DFT results

With r2SCAN+SOC, we obtain for Sn2Se5 (space group C2/m, No. 12) (remark: doubtful: it includes the strain energy of another functional's geometry) an energy of formation of -0.13 eV/atom.